Computed values

At the r²SCAN level, AgLaO2 (R-3m, #166) shows an electric field gradient V_zz at O of 7.12 ×10²¹ V/m², a η_Q(O) of 0.00, a modulus of the oxygen nuclear quadrupole coupling e²Qq/h of 4.41 MHz and a highest O NQR frequency of 1.32 MHz.

At the r²SCAN+U+rVV10 level, Cl6RuV (P31m, #157) shows an electron effective mass of 4.00 m0.

At the r²SCAN level, Rb4Nb2Si8O23 (P-1) shows an elastic modulus c44 of 32.5 GPa, an elastic modulus c55 of 41.9 GPa, an elastic modulus c66 of 32.4 GPa, an elastic modulus c14 of 11.9 GPa, an elastic modulus c15 of 11.3 GPa and an elastic modulus c16 of -0.6 GPa.

According to r²SCAN, Ca2Ir2Mg (C2/c, #15) has a μ_0M_s of 0.052 T and a spin polarization P at the Fermi energy of -1 %.

According to r²SCAN, Ga4Sc3Zn2 (C2/m, #12) has an unscreened Drude plasma frequency ħω_p of 4.48 eV, a smallest principal Drude plasma energy ħω_p of 4.13 eV, an energy of the lowest-lying plasmon of 14.57 eV, a solar absorptance of an opaque sample of 46 %, a fraction of daylight transmitted by a 10-nm-thick film of 26 % and a spectral width of the indefinite-permittivity range of 0.00 eV.

At the r²SCAN level, Ir7Nd2 (R-3m, #166) shows an average Bader charge of Nd of 1.67 e and an average Bader charge of Ir of -0.48 e.

According to r²SCAN, La2O4Zn (Pnma, #62) has a number of 5d electrons per lanthanum atom in filled states of 1.1, an occupied La 5d band center relative to the valence band maximum of -1.95 eV, a number of 4f electrons per lanthanum atom in filled states of 0.2, an occupied La 4f band center relative to the valence band maximum of -1.02 eV, a number of 3d electrons per zinc atom in filled states of 9.9 and an occupied Zn 3d band center relative to the valence band maximum of -5.02 eV.

At the r²SCAN+rVV10 level, Br2ClGeTl (Cm, #8) shows an electric field gradient V_zz at Br of 25.0 ×10²¹ V/m², a η_Q(Br) of 0.11, a modulus of the bromine nuclear quadrupole coupling e²Qq/h of 187 MHz, a highest Br NQR frequency of 93.6 MHz, an electric field gradient V_zz at Cl of 12.7 ×10²¹ V/m² and a η_Q(Cl) of 0.19.

At the r²SCAN+U level, CrF6Sr (R-3, #148) shows an elastic modulus c11 of 23.9 GPa, an elastic modulus c12 of 1.3 GPa, an elastic modulus c13 of 9.6 GPa, an elastic modulus c33 of 38.4 GPa, an elastic modulus c44 of 22.0 GPa and an elastic modulus c14 of -9.5 GPa.

According to r²SCAN, BaPdGe (P213) has a calculated electronic band gap of 0.00 eV.

According to r²SCAN, Al3ScTi2 (Imma, #74) has a calculated electronic band gap of 0.00 eV.

At the r²SCAN level, β-ErLiO2 shows an electron DOS effective mass of 0.47 m0, an electron effective density of states (Nc) at 300 K of 8e+18 per cm³, an energy separation between the two lowest conduction bands of 1.16 eV, a hole effective mass m_h* of 1.6 m0, a density-of-states mass m_d* for holes of 5.5 m0 and an effective density of states at the valence band edge at 300 K of 3.2e+20 per cm³.